First-principles data

formula, space group, functional, remark, result
AgZnInSe3, Cm, "derived from AMSET without the carriers' screening of phonons (r2SCAN's bands fitted to HSE06's, with spin-orbit coupling), and from the phonons' Boltzmann equation (r2SCAN+rVV10)", -, peak n-type ZT at 600 K with the lattice thermal conductivity scaled from 300 K 0.41
Cu3In(0001) surface, P6_3/mmc, RPBE, relaxed again to a volume 8% larger than its try's, E_ads(S) from RPBE -0.91 eV